DFT-r2SCAN run on NdMnO4 in P21/c finished: ρ = 5.56 g/cm3, formation energy ΔEcp relative to the most competing phases = -29 meV/atom